{"formula": "FeNbB", "sg": "P-62m, no. 189", "xc": "r²SCAN", "density [g/cm³]": 7.94, "energy relative to the most stable decomposition products [meV/atom]": 62, "E_coh [eV atom⁻¹]": 6.27, "density of states at the Fermi energy [per eV per atom]": 0.40}
{"formula": "Zr2Ge", "sg": "I4/mcm", "xc": "r²SCAN", "bulk modulus [GPa]": 127}
{"formula": "VSbO4", "sg": "I41md", "xc": "r²SCAN", "calculated E_gap [eV]": 0.12}
{"formula": "AlYC", "sg": "Cmcm, no. 63", "case": "element: C", "xc": "a learned potential, harmonic, on a structure that the potential relaxed and DFT didn't", "MLIP-predicted lowest ω_opt(Γ) (< 0 if imaginary) [cm⁻¹]": 161, "ω_max(Γ) (MLIP, no LO-TO splitting) [cm⁻¹]": 612, "minimum phonon frequency over cell-doubling q-points with a machine-learned interatomic potential (negative values denote imaginary frequencies) [cm⁻¹]": 46, "frequency of the most unstable phonon mode with a machine-learned interatomic potential (negative, or 0 if all modes are stable) [cm⁻¹]": 0, "maximum phonon frequency (machine-learning potential) [cm⁻¹]": 646, "mean phonon frequency ⟨ω⟩ (MLIP) [cm⁻¹]": 323}
{"formula": "TiScAs", "sg": "I4/mmm, no. 139", "xc": "r²SCAN, for the best-conducting or the mean polarisation", "remark": "above a zero of ε1 at 1.27 eV that is too damped to count", "ħω_p of the lowest plasmon (most conductive polarisation or polarisation average) [eV]": 17.97}
{"formula": "SbAsSe3", "sg": "Pnma, no. 62", "xc": "G0W0 from r²SCAN", "electron energy at the onset of rapid impact ionization from G0W0 [eV]": 3.93, "calculated G0W0 band gap used for the impact ionization rates [eV]": 0.96, "onset energy of fast impact ionization for holes (G0W0) [eV]": 3.3, "G0W0 quasiparticle lifetime of electrons 15 eV above the conduction band minimum [fs]": 0.49}
{"formula": "TaInBa4O8", "sg": "Cmmm, no. 65", "xc": "r²SCAN", "V/N [Å3/atom]": 16.6}
{"formula": "Ba3BiO", "sg": "Pm-3m", "xc": "r²SCAN", "bulk modulus [GPa]": 41}
{"formula": "M'-LuTaO4", "sg": "P2/c", "case": "temperature: 300", "xc": "r²SCAN+U", "phonon thermal conductivity κ_ph in the direction where it is highest, from the Boltzmann equation with r2SCAN+U at room temperature [W/(m·K)]": 6.08, "orientation-averaged κ_ph at room temperature with all elements monoisotopic (Boltzmann transport, r2SCAN with a Hubbard U correction) [W/(m·K)]": 4.80, "four-phonon contribution to the total scattering rate of heat-carrying phonons at room temperature (BTE, r2SCAN+U) [%]": 8.5, "phonon mean free path at 50% cumulative lattice thermal conductivity at room temperature (BTE, r2SCAN+U) [nm]": 12.3, "lattice thermal conductivity along the a axis at room temperature from the Boltzmann transport equation with r2SCAN+U [W/(m·K)]": 5.49, "lattice contribution to the thermal conductivity along b at room temperature (Peierls–Boltzmann equation, r2SCAN with a Hubbard U correction) [W/(m·K)]": 3.02}
{"formula": "TaCu2AgS4", "sg": "P-42m, no. 111", "xc": "r²SCAN", "shear modulus G [GPa]": 20, "E-modulus [GPa]": 50}
{"formula": "ordered InSb0.75As0.25", "sg": "P-43m, no. 215", "xc": "r²SCAN+rVV10", "formation energy per atom [eV atom⁻¹]": -0.23}
{"formula": "Ga4RhLaGe2", "sg": "P4/mmm, no. 123", "xc": "PBEsol", "logarithmically averaged phonon energy ħω_log [meV]": 9.7, "London magnetic penetration depth of the defect-free crystal [nm]": 67, "clean-limit coherence length [nm]": 338, "superconducting gap anisotropy on the Fermi surface [%]": 25, "twice the first moment of the Eliashberg function α²F(ω) [meV²]": 115}
{"formula": "TiPb3O5", "sg": "Pmmn, no. 59", "xc": "HSE06", "calculated min. direct gap [eV]": 3.72}
{"formula": "ZnCuAgSiTe4", "sg": "I-4, no. 82", "xc": "r²SCAN", "formation energy per atom [eV atom⁻¹]": -0.23}
{"formula": "Cd7Ag", "sg": "P-6m2, no. 187", "xc": "PBEsol", "density [g/cm³]": 9.36, "energy relative to the most stable decomposition products [meV/atom]": 5, "density of states at the Fermi energy [per eV per atom]": 0.23}
{"formula": "In2Ti4CO", "sg": "P-3m1, no. 164", "xc": "r²SCAN", "remark": "the magnetic order is undecided", "highest magnetic moment on any atom [μB]": 0.31, "magnetization [T]": 0.00, "abs(P(E_F)) [%]": 0.00, "energy of the lowest non-ferromagnetic order relative to the ferromagnetic state [meV per magnetic atom]": -3}